Computed values

compound	symmetry	theory	surface energy γ [J m-2]
GeMgNiO₄(110) surface	Imma	r2SCAN+U	1.87